Computed values

We ran r2SCAN meta-GGA on Ta2SiC [Immm] and found that its density is 11.40 g/cm³, its mean distance to the nearest neighbour is 2.243 Å, its lattice constant a is 2.979 Å, its lattice constant b is 5.245 Å, its lattice constant c is 7.494 Å and its mean distance from the Ta site to its 2 nearest neighbours is 2.077 Å.
We ran HSE06 hybrid DFT on In2RbKAs2O [Cm] and found that its density is 4.530 g/cm³, its mean distance to the nearest neighbour is 2.526 Å, its lattice constant a is 12.99 Å, its lattice constant b is 4.278 Å, its lattice constant c is 8.001 Å and its β of the conventional cell is 121.0 °.
We ran r2SCAN meta-GGA on CdGePBi [I212121] and found that its density is 6.323 g/cm³, its mean distance to the nearest neighbour is 2.530 Å, its lattice constant a is 5.900 Å, its lattice constant b is 6.282 Å, its lattice constant c is 12.05 Å and its mean distance from the Bi site to its 4 nearest neighbours is 2.795 Å.
We ran r2SCAN meta-GGA on AlGa3Ca [I4mm] and found that its density is 4.545 g/cm³, its mean distance to the nearest neighbour is 2.686 Å, its lattice constant a is 4.342 Å, its lattice constant c is 10.71 Å and its mean distance from the Ca site to its 16 nearest neighbours is 3.380 Å.